Simulation summary

When a Mo atom (in ClMoO2; bonded to 2 O and Cl, and to Si of the surface) of the adsorbed product of the step Si-H* + MoO2Cl2 → Si-MoO2Cl* + HCl on Si(100)-(2×1) with the dangling bond of every dimer atom saturated by one H (at a coverage of 0.85/nm²) is calculated with r2SCAN on r2SCAN+rVV10 geometries (remark: the product may have lower forms; less sure, as electrons probably drifted into a level that the hole pulls down), the Bader charge of Mo (with the core hole, counting its charge) is 1.58 e and the adsorbate's gain of Bader electrons with the core hole (which overstates the charge transfer) is 0.87. We ran r²SCAN on the Cᵢ–Cᵢ center in 4H-carborundum (4H polytype, charge 0, Cs symmetry, local vibrational mode: the 7th highest of 7, mostly of atoms other than the defect's C and C, in a phonon gap) (remark: its lab check passed, but had no case like this) and found that its isotope shift of the harmonic wavenumber (¹³C in place of ¹²C at both of the defect's C) is -2.0 cm-1 and its isotope shift of the harmonic wavenumber (¹³C in place of ¹²C at a C 1.44 Å from the defect's C) is -9.3 cm-1. We ran HSE06 (partly with r2SCAN force constants) + T-matrix and Boltzmann transport on As(P) in gallium monophosphide (N_defect = 1E+20 cm-3, zero defect charge) (remark: the same calculation in r2SCAN missed its lab check) and found that its lattice thermal conductivity at 300 K (free paths limited by boundaries to 20 nm) is 7.63 W/(m K), its lattice thermal conductivity at 300 K (free paths limited by boundaries to 100 nm) is 18.7 W/(m K) and its lattice thermal conductivity at 300 K (free paths limited by boundaries to 1000 nm) is 41.9 W/(m K). When H trapped at a vacancy of Al in NiAl in Pm-3m (H next to 2 Ni and 2 Al, one Ni atom moved from its own site to a site of Al) is calculated with PBEsol on rescaled r2SCAN geometries (remark: not checked against measurements; the lone vacancy reconstructs, with one Ni atom moved from its own site to a site of Al), the binding energy of interstitial H to the vacancy (positive if they attract, without zero-point energy) is 0.64 eV and the binding energy of interstitial H to the vacancy (positive if they attract, with zero-point energy from r2SCAN) is 0.63 eV. We ran ωB97X-D3(BJ) on gaseous GeCl3(NHtBu) (name: (tert-butylamino)trichlorogermane) and found that its shortest Ge-Cl distance (center to ligand) is 2.124 Å, its longest Ge-Cl distance (center to ligand) is 2.136 Å, its Ge-N distance is 1.790 Å, its smallest Cl-Ge-Cl angle is 105 degrees, its largest Cl-Ge-Cl angle is 108 degrees and its smallest Cl-Ge-N angle is 106 degrees. When layered hexagonal ZnO alloyed with Mg (50% of the cation sublattice), flat layers imposed (0 GPa, Zn₂₄Mg₂₄O₄₈ quasirandom supercell, single configuration) is calculated with HSE06 on r2SCAN+rVV10 geometries (remark: this method missed its lab check), the calculated band gap (counting any defect levels) is 3.46 eV. We ran PBEsol at r2SCAN's lattice on the Oᵢ–Oᵢ center in monoclinic hafnium(IV) oxide (charge +1, at a 3-fold site of O, C1 symmetry, local vibrational mode: the 2nd highest of 2) (remark: its lab check passed, but had no case like this) and found that its harmonic wavenumber is 907 cm-1. When Ar interstitial migration in hafnium zirconate in Pc (an ordered alloy, path: the lowest for long-range travel along one line, charge 0) is calculated with PBEsol (remark: depends on the cell's size; a rival form or path lies close; not checked against measurements), the lowest principal value of the saddle's elastic dipole less the ground state's orientation average (positive if it expands the crystal) is -13.3 eV, the middle principal value of the saddle's elastic dipole less the ground state's orientation average (positive if it expands the crystal) is 2.5 eV and the highest principal value of the saddle's elastic dipole less the ground state's orientation average (positive if it expands the crystal) is 6.7 eV.